amorphous Ga-Zn oxide (Ga:Zn = 1:5), metal atom (of those within 4 Å) whose 1s level changes most at an O vacancy (charge +2) | LAK ΔSCF on r²SCAN geometries (remark: not checked against measurements; a learned potential made the glass; some sites include a lasting rearrangement of the glass) | Zn 2p binding energy shift scatter (1σ, 7 sites where the selected atom is Zn) 0.49 eV
low-density amorphous structure of InGaZnO$_4$ at 5.24 grams per cubic centimetre, nearest metal to an H on metal at interstitial H (charge -1) | r²SCAN ΔSCF (remark: not checked against measurements; a learned potential made the glass; some sites aren't minima in HSE06; some sites include a lasting rearrangement of the glass; most sites probably have a lower form) | Zn 2p binding energy shift scatter (1σ, 12 sites where the selected atom is Zn) 0.32 eV